Simulation summary

With DFT (r2SCAN), we obtain for YCuSi [P63/mmc] a formation energy of -0.7 eV per atom.

With PBEsol+D3, we obtain for NaLuTe2 [P-6m2] (remark: doubtful: it includes the strain energy of another functional's geometry) a formation energy of -1.0 eV per atom.

Calculations on Ca2CrO3Br [P4/nmm] with optB86b-vdW (remark: not the ground state; doubtful: it includes the strain energy of another functional's geometry) yield a formation energy of -2.7 eV per atom.

With r2SCAN+rVV10+SOC, we obtain for PbGeBr4 [P2/m] a formation energy of -0.9 eV per atom.

Calculations on K2AgAuS2 [C2/m] with DFT-PBEsol yield a formation energy of -0.7 eV per atom.

Calculations on WRu [Imma] with vdW-DF-cx (remark: doubtful: it includes the strain energy of another functional's geometry) yield a formation energy of 0.2 eV per atom.

Calculations on SnGeSc4Se8 [R3m] with PET-MAD-S 1.6 (machine-learned potential) yield a formation energy of -1.4 eV per atom.

Calculations on tricesium hexafluoroaluminate [I4/m] with rev-vdW-DF2 (remark: doubtful: it includes the strain energy of another functional's geometry) yield a formation energy of -3.3 eV per atom.

Calculations on NaCu2LaSb2 [P-3m1] with DFT-PBEsol yield a formation energy of -0.5 eV per atom.

With MACE-MPA-0 (machine-learned potential), we obtain for ZnSiPAs [Cc] a formation energy of -0.3 eV per atom.

With rSCAN, we obtain for ZnAs2F12 [P-1] (remark: doubtful: it includes the strain energy of another functional's geometry) a formation energy of -2.3 eV per atom.

Calculations on BaSrSbBr [R3m] with SevenNet-0 (machine-learned potential) yield a formation energy of -1.5 eV per atom.